DFT results

When hafnium titanate (HfTiO4) (P-4m2) is calculated with SevenNet-l3i5 (machine-learned potential), the volume is 11 Å3/atom.
We ran r2SCAN+rVV10 on sodium titanium disulfide (NaTiS2) (R-3m) (at the lattice parameters of NaCrS2) and found that its near-Fermi-level density of states (DOS, window half-width ≈ 0.2 eV) is 0.314 states/eV per atom, its mean Fermi velocity ⟨vF⟩ is 2.623 10⁵ m/s, its spin polarization around the Fermi energy is 72.17 % and its maximum local spin moment is 0.838 μB.
When scandium nitride (ScN) (F-43m) (at the lattice parameters of InN) is calculated with optB86b-vdW, the Voigt–Reuss–Hill shear modulus is 47.21 GPa, the Hill Young's modulus EH is 122.3 GPa, the elastic stiffness c11 is 138.0 GPa, the elastic stiffness c12 is 80.85 GPa and the elastic stiffness c44 is 66.06 GPa.
We ran SevenNet-0 (machine-learned potential) on In2GaAlO6 (Cm) and found that its frequency of the lowest Γ-point optical mode (negative values denote imaginary frequencies) is 77.95 cm-1.
When In4AlPAs4 (Cm) (-3% equibiaxial strain in (010)) is calculated with GGA-PBEsol, the volume is 25 Å3/atom.
As measured, CrSe2 (P-3m1) has a = 3.399, c = 5.915 Å (octahedral coordination). When 1T-chromium diselenide is calculated with rVV10, the cell length a is 3.555 Å, the c-axis lattice parameter is 5.719 Å, the crystallographic density Dx is 5.569 g/cc and the average nearest-neighbor distance is 2.514 Å.
We ran GGA-PBEsol on Au2AlSn (P-6m2) and found that its near-Fermi-level density of states (DOS, window half-width ≈ 0.2 eV) is 0.283 states/eV per atom and its mean Fermi velocity ⟨vF⟩ is 10.79 10⁵ m/s.
When La2LuAl3O9 (Cmmm) is calculated with GGA-PBE, the cell length a is 5.334 Å, the unit-cell edge length b is 15.97 Å, the c-axis lattice parameter is 3.766 Å, the crystallographic density Dx is 7.017 g/cc, the average nearest-neighbor distance is 2.026 Å and the shortest La–neighbor distance in the first coordination shell is 2.628 Å.